First-principles data

formula & symmetry & functional & remark & mixing enthalpy with respect to P-4m2 ZnGeP2 and P-4m2 ZnSiP2 [meV/atom] \\
\hline
Zn3SiGe2P6 & #5 & PBEsol+D3(BJ) & doubtful: it includes the strain energy of another functional's geometry & -0.604 \\